DFT results

r2SCAN predicts that an Ar interstitial defect in trinickel silicide [Pm-3m] (Ar_Si plus the displaced Si atom, 1 bar Ar atmosphere, compound formation excluded) (remark: not checked against measurements; the lowest interstitial has a host atom off its site, which may take a high barrier to reach; in the undisturbed crystal it would dissolve less, bind to vacancies more strongly and perhaps move faster; the small cell strains the interstitial, raising its energy) has a log10 of the solubility in Ar atoms per host atom (100 °C) of -165.6, a log10 of the solubility in Ar atoms per host atom (400 °C) of -94.2 and a log10 of the solubility in Ar atoms per host atom (800 °C) of -61.1.

r2SCAN gives vacancy-trapped argon in ruthenium [P63/mmc] (Ar atmosphere, P = 1 bar, vacancy fraction at its equilibrium value, no compounds assumed to form) (remark: not checked against measurements) a log10 of the solubility in Ar atoms per host atom (100 °C) of -126.3, a log10 of the solubility in Ar atoms per host atom (400 °C) of -72.7 and a log10 of the solubility in Ar atoms per host atom (800 °C) of -47.9.